rhenium technetium chloride (ReTcCl<sub>8</sub>) in #7 by r2SCAN+rVV10 → magnetic moment per atom 0.40 μ_B/atom
barium palladium hydride (Ba<sub>2</sub>PdH<sub>4</sub>) in #62 by r2SCANh → magnetic moment per atom 0.00 μ_B/atom
Sr2CoRuO6 in C2/m by r2SCAN+U → magnetic moment per atom 0.00 μ_B/atom
Ca(OH)Br in P63mc by rev-vdW-DF2 → magnetic moment per atom 0.00 μ_B/atom
CuBa<sub>2</sub>SbO<sub>6</sub> in #123 by r²SCAN → magnetic moment per atom 0.00 μ_B/atom
cesium cobalt selenide (Cs<sub>2</sub>Co<sub>3</sub>Se<sub>4</sub>) in #72 by r2SCAN+rVV10 → magnetic moment per atom 0.00 μ_B/atom
NdCo4B4 in P42/n by GGA-PBE (remark: 4f moments left out) → magnetic moment per atom 0.00 μ_B/atom
gadolinium scandium oxide (Gd<sub>4</sub>Sc<sub>2</sub>O<sub>9</sub>) in #12 by r²SCAN → magnetic moment per atom 0.00 μ_B/atom